First-principles data

the reaction P2* → 2 P* on Si-terminated IrSi(011) (axes b < a < c) by harmonic transition-state theory on r2SCAN+rVV10//rev-vdW-DF2 (remark: the same calculation in rev-vdW-DF2 missed its lab check on barriers) => log10 of the forward rate constant in s⁻¹ (200 °C) 4.4, log10 of the forward rate constant in s⁻¹ (300 °C) 5.9, log10 of the forward rate constant in s⁻¹ (400 °C) 6.9, log10 of the backward rate constant in s⁻¹ (300 °C, per site at unit coverages) 6.9
a-SiN:H with 20 at.% H (Si44N62H26 model), one H2 molecule by transition-state theory on rev-vdW-DF2 on r2SCAN+rVV10 geometries (remark: not checked against measurements; the glass is a bond-switching model; uncertain by an order of magnitude or more; a real film may be far more permeable) => log10 of the permeability in mol/(m s Pa) (dilute gas, 25 °C, median over 5 cells) -31.3, log10 of the permeability in mol/(m s Pa) (dilute gas, 200 °C, median over 5 cells) -24.8, log10 of the permeability in mol/(m s Pa) (dilute gas, 400 °C, median over 5 cells) -21.4
low-density amorphous InGaZnO4 (5.24 g/cm³), Zn atom (neighbours O at 1.90, 1.92 and 1.93 Å; H at 1.79 Å; nearest metal In at 2.94 Å; 1.79 Å from the defect) at interstitial H (charge -1; as H on metal; nearest metals Zn at 1.8 Å, In at 1.9 Å, In at 2.8 Å, Ga at 2.8 Å and In at 3.1 Å) by r2SCAN (remark: not checked against measurements; a learned potential made the glass; usually not the lowest form at this charge; without the cell's charged background, about 0.2 eV higher per unit of positive charge; with the core hole its sign may differ) => initial-state Zn 1s binding-energy shift (relative to its element's mean in the defect-free film) -0.06 eV, initial-state Zn 1s binding-energy shift (relative to the same atom without the defect) -0.10 eV
gaseous InCl(OH)2 by PBE0-D3(BJ) => In-Cl distance (centre to ligand) 2.323 Å, In-O distance (centre to ligand) 1.962 Å, intrinsic atomic orbital charge on the central In 1.30 e, Bader charge on the central In 1.77 e
β-Si3N4(0001) slab terminated by 6.0 NH2 and 6.0 NH per square nanometer of surface, surface N atom (bonded to 2 H and Si, and to Mg of the adsorbate; level with the adsorbate-free surface's top heavy atom; one of 2 alike) beside the adsorbed product of the step N-H* + MgCp2 → N-Mg(C5H5)* + CpH, surface concentration Γ = 0.67 nm⁻² by PBEsol ΔSCF on r2SCAN+rVV10 geometries (remark: its lab check passed, but had no case like this; the product may have lower forms) => core-level N 1s binding energy (from the vacuum level of the adsorbate-free surface, calibrated to one measured line) 402.43 eV, core-level N 1s binding-energy shift (relative to the substrate's own line) 1.88 eV
aqueous cleavage of the Hf-O bond of Hf(OH)3-OSi(OH)3 (a cluster model of a silicate of Hf) by water, hydrolysis in pure H₂O, 3 explicit waters in addition to the reactants by ωB97M-V/SMD//B3LYP-D4 (remark: this method missed its lab check; includes the metal's uptake of water; the metal may hold too few waters; forms with a further bridge, which can be much lower, were left out) => Gibbs energy of the reactant complex relative to the separated reactants (25 °C) -45.5 kJ/mol, Gibbs energy of the transition state relative to the separated reactants (Hf-O breaks, 25 °C) 9.0 kJ/mol, Gibbs energy of the product complex relative to the separated reactants (25 °C) -26.9 kJ/mol
amorphous As2Se3, reaction As-As + H2O → As-OH + H-As of one molecule with one As-As bond, at one 2.57 Å bond picked as typical, with the attacked As bonded to 2 Se and 1 As, and the leaving As to 2 Se and 1 As at angles of 96° and 97° to the bond by rev-vdW-DF2 on r2SCAN+rVV10 geometries (remark: the same calculation in r2SCAN+rVV10 missed its lab check on reaction energies; a learned potential made the glass) => reaction energy (from the free gas and the empty glass, negative if favourable) 0.75 eV
low-cristobalite SiO2(101) carrying 4.9 single silanol (≡Si–OH) sites per nm², etch step (*O)Si(OH)3 + HCOOH(g) → *OH + Si(OCHO)(OH)3(g) (HCOOH breaking the last Si-O back bond; once the site has reacted with 2 H2O), periodic slab with a lateral area of 1.63 nm² by r2SCAN+rVV10 => highest occupied level of the slab (before the step, relative to vacuum) -8.26 eV, lowest unoccupied level of the slab (before the step, relative to vacuum) -1.62 eV, change in the cell's outward dipole (at the transition state, from the surface before the step) -0.07 e Å
CHF3 adsorbed on hydroxylated anatase TiO2(001), with 4.7 terminal OH per nm², coverage 0.78 per nm², intact by r2SCAN+rVV10 (remark: the real surface's reconstruction is left out) => net Bader charge on the adsorbate -0.02 e, vacuum level shift on adsorption 0.17 eV
the reaction Ta(NH)F5* → Ta(NH)F4* + F* on N-terminated ε-TaN(10-11) by r2SCAN+rVV10//rev-vdW-DF2 (remark: this method puts whole depositions too far uphill) => reaction energy (each species adsorbed separately) -1.12 eV
fcc iridium(111) electrodes sandwiching roughly 10 Å of melt-quenched W2C, E_min of 3 small samples, layers bottom to top, close-packed rows parallel, leads mutually aligned by RPBE (remark: the same calculation in r2SCAN missed its lab check; a learned potential made the glass) => rigid work of separation (at the weakest rigid cut) 3.37 J/m², relaxed work of separation (at the weakest rigid cut) 3.21 J/m², rigid work of separation (between the lower Ir and the W2C) 5.25 J/m², rigid work of separation (between the W2C and the upper Ir) 5.23 J/m²
bare Ru(0001), reaction Ru(dmbd)(CO)3 → C9H9O3Ru* + H* (by C-H scission; Ru(dmbd)(CO)3 = tricarbonyl(2,3-dimethylbutadiene)ruthenium) at a full inhibitor layer of butanal (bound by butanal → C4H7O* + ½ H2; 3.8 per nm²), 1.57 nm² cell by optB88-vdW//r2SCAN+rVV10 (remark: not checked against measurements; an unconfirmed saddle; the inhibitors move aside, over an unknown barrier) => transition-state energy (relative to the separated reactants) 0.84 eV, activation barrier (from the adsorbed state) 1.59 eV, shift of the transition-state energy by the inhibitor (inhibited less uninhibited surface, each at its best site) 3.71 eV
cyclic C(O)CH2CH2CHCHCH2CH2CH adsorbed on the Cu(111) surface by r2SCAN+rVV10//rev-vdW-DF2 (remark: the same calculation in rev-vdW-DF2 missed its lab check) => formation energy (against H2O(g), CH4(g) and H2(g)) 8.76 eV
Br⁻ + VO⁺ ion-pair channel of gas-phase VOBr under electron impact by CCSD(T)//ωB97X-D3(BJ) (remark: not checked against measurements; some of this molecule's thresholds have a large triples correction) => thermochemical threshold energy at 0 K 7.85 eV
gas-phase dissociative ionization e⁻ + ZnMe(iBu) → ZnMe + iBu⁺ (rearranged) + 2 e⁻ by r2SCAN-D4//ωB97X-D3(BJ) (remark: not checked against measurements) => thermochemical threshold energy at 0 K 9.24 eV
germanium, Ru_Ge, electrically neutral by r2SCAN + T-matrix and Boltzmann transport (remark: this method missed its lab check) => lattice thermal conductivity at 300 K (1e17 defects/cm³) 60.4 W/(m K), lattice thermal conductivity at 300 K (1e18 defects/cm³) 60.2 W/(m K), lattice thermal conductivity at 300 K (1e19 defects/cm³) 58.6 W/(m K), lattice thermal conductivity at 300 K (1e20 defects/cm³) 48.9 W/(m K), lattice thermal conductivity at 300 K (1e21 defects/cm³) 28.5 W/(m K)
the gas-phase reaction ScCl3 + H2O → ScCl2(OH) + HCl by PBE0-D3(BJ)//ωB97M-V (remark: not checked against measurements; the saddle lies below the separated products; the reactants first form a complex; a lower saddle may have been missed; the barrier from the reactants' complex may be much higher) => activation enthalpy at 298 K (one step, from separated reactants) -28.0 kJ/mol
C vacancy near the interface of SiO2 on 4H-SiC(11-20), distance to interface 2: 2.2 Å, within 4H-SiC, site coordination: 4 Si by TASK (remark: one site in one model; shallow levels aren't counted; the defect moves or rebonds away from this site) => stable charge with the Fermi level at the VBM of 4H-SiC 1 e, stable charge with the Fermi level at the CBM of 4H-SiC 0.00 e
monoclinic Al7 In1 N8 (Cm), Ru_Al, at the 4b lattice site of an ordered alloy, with 4 nitrogen neighbours averaging 1.90 Å from the site, ruthenium at a chemical potential of -0.97 eV and aluminum at -3.06 eV, taking the pure elements as zero by r2SCAN with HSE06 band edges (remark: an unsure finite-size correction; not checked against measurements) => formation energy with Fermi level at valence band top (charge +3) 0.45 eV, formation energy with Fermi level at valence band top (charge -3) 17.26 eV
reaction AlH2(NCO)(g) + e⁻ → AlH2(g) + NCO⁻(g) by r2SCAN-D4//ωB97X-D3(BJ) (remark: not checked against measurements) => thermochemical threshold energy at 0 K 1.80 eV
tetragonal Cu1 Sb2 Y1 (P4/nmm), r²SCAN geometry by r2SCAN + Boltzmann transport with a constant relaxation time (remark: this method missed its lab check on Hall coefficients for a constant mean free path; the mean Hall coefficient's sign depends on the scattering that is assumed; so anisotropic that a polycrystal's value can lie far from the mean) => ordinary weak-field Hall coefficient at 295 K (negative if electron-like) (field along a) -5.93 ×10⁻¹⁰ m³/C, ordinary weak-field Hall coefficient at 295 K (negative if electron-like) (field along c) 1.05 ×10⁻¹⁰ m³/C, ordinary weak-field Hall coefficient at 295 K (negative if electron-like) (averaged over directions) -3.61 ×10⁻¹⁰ m³/C
clean tungsten (110) surface, reaction HfCl4 → HfCl3* + Cl* at a full inhibitor layer of benzotriazole (bound by benzotriazole → C6H5N3*; 2.0 per nm²), less one molecule per cell,, lateral cell area: 1.48 nm² by r2SCAN+rVV10 => Bader charge of the reacting W atom at the transition state 0.06 e, Bader charge of the reacting Hf atom at the transition state 1.82 e, Bader charge of the reacting Cl atom at the transition state -0.66 e
an adatom of H on free-standing monolayer phosphorene by r2SCAN+rVV10 (remark: such values missed their lab check) => transition level above valence band (+1/0) 0.37 eV, transition level below conduction band (+1/0) 0.67 eV, transition level relative to the vacuum level (+1/0) -4.83 eV, transition level above valence band (0/-1) 1.06 eV, transition level below conduction band (0/-1) -0.03 eV, transition level relative to the vacuum level (0/-1) -4.14 eV
amorphous InGaZnO_x (In/Ga/Zn molar ratio 2/1/1), O atom (neighbours Zn at 1.92 Å (which has 4 O), In at 2.12 Å (5 O), In at 2.14 Å (6 O), In at 2.56 Å (6 O)), defect-free, melt-quenched sample 2 by HSE06 ΔSCF on r2SCAN geometries (remark: not checked against measurements; a learned potential made the glass) => core-level O 1s binding-energy shift (relative to its element's mean in the defect-free film) -0.20 eV